* Sc4Ag2CuAl (R-3m): r²SCAN+D3(BJ)+SOC density of states within about 0.4 eV of the Fermi level 0.752 states/eV per atom
* YAgZrS4 (Imma), As substituting for S (next to 1 Ag, 2 Y and 1 Zr), 1 in 16: PET-OMat-S (machine-learned potential) substitution energy 2.68 eV
* VInF3 (C2/m), (010) surface plane, thickness t = 8.0 Å: vdW-DF largest spin moment on one atom 2.324 μB
* W3VS7Se (P3m1), Va_{W}^0 (site 3 of 3), relative to the pure elements, supercell of 36 atoms: DFT (r2SCAN) (remark: doubtful: it includes the strain energy of another functional's geometry) defect formation energy 5.53 eV
* MgNbPt2 (P4/mmm), H_{i}^0, 32-atom supercell: r²SCAN+SOC density of states within about 0.4 eV of the Fermi level 0.399 states/eV per atom
* NiAgCu2Al6 (P3m1), Fe_{Ni}, sublattice concentration 1/4: hybrid DFT (HSE06) density of states within about 0.4 eV of the Fermi level 0.180 states/eV per atom
* In3Al2N5 (Imm2): DFT (r2SCAN) calculated widest gap near the Fermi level 0.871 eV, calculated gap between filled and empty levels 0.871 eV; vs lab value: Al0.40In0.60N (alloy, P63mc): optical gap 2.3 eV (film, 298 K, apparent gap, high residual carrier concentration, optical transmittance)
* Mg3HfZr2Ni3 (Amm2): r²SCAN+rVV10 volume 16.9 Å³/atom